{"formula": "Ba5 Hf4 S13", "sg": "I4/mmm, No. 139", "xc": "HSE06", "calculated bandgap [eV]": 1.34}
{"formula": "Fe5 Ni4 Si3", "sg": "Imm2, No. 44", "case": "ordered Imm2 structure with 83% unlike-atom pairs", "xc": "PBEsol", "DOS near EF (about ±0.4 eV) [states/eV per atom]": 1.010, "spin polarization near the Fermi level [%]": -28.07, "largest local magnetic moment (spin contribution) [μB]": 1.454, "relative energy vs. the Imm2 ordering with 67% heteroatomic pairs [meV atom⁻¹]": 28.41}